DFT results

[HSE06] AlInSi2O7 in C2, no. 5: volumetric mass density = 4.388 g/cm³, average nearest-neighbor distance = 1.690 angstrom, unit cell dimension a = 6.382 angstrom, cell length b = 8.188 angstrom, lattice constant c = 4.604 angstrom, interaxial angle β in the conventional cell = 102.8 degrees
[PBEsol] MgY3N in Pm-3m, -3% biaxial strain in the (001) plane: frequency of the lowest Γ-point optical mode (negative values denote imaginary frequencies) = 118.2 cm⁻¹